First-principles data

[PET-OMAD-S (machine-learned potential)] Zr4Rh4SbAs3 (space group P-43m), under uniaxial strain of -2.25% in the [001] direction: volume = 19 Å³ per atom
[r²SCAN] La3YIn4 (space group P4/mmm), under uniaxial strain of +4.5% in the [100] direction: density of states within about 0.2 eV of the Fermi level = 0.517 states/eV per atom
[r²SCAN+D3(BJ)] C16H10ZnN4S4 (space group C2): lattice constant a = 22.61 Å, lattice constant b = 4.948 Å, lattice constant c = 7.933 Å, density = 1.793 g/cm³, mean distance to the nearest neighbour = 1.254 Å, β of the conventional cell = 109.4 °
[GGA-PBEsol] ZnAl4Sb4Te (space group R3m): volume = 29 Å³ per atom
[r²SCAN+rVV10] Cu2InNiF8 (space group Cmmm) (remark: doubtful: it includes the strain energy of another functional's geometry): formation energy = -2.2 eV per atom
[vdW-DF3-opt1] Zr2Pt6B (space group Fm-3m): density of states within about 0.2 eV of the Fermi level = 1.114 states/eV per atom
[optPBE-vdW] Co2Ag2CuRu (space group C2/m): magnetic moment = 0.8 μB per atom
[HSE] La2Y3LuO9 (space group P3m1): formation energy = -3.6 eV per atom
[evGW0@r²SCAN] C4H5NO3 (space group P212121): theoretical band gap = 8.0 eV
[BEEF-vdW] Co2NiAg (space group P21/m): magnetic moment = 1.0 μB per atom
[GGA-PBEsol] ScZnBi (space group I4/mmm), same cell size and shape as TiZnBi: density of states within about 0.2 eV of the Fermi level = 0.714 states/eV per atom
[PET-OMat-S (machine-learned potential)] LiCrTe2 (space group P-3m1): formation energy = -0.5 eV per atom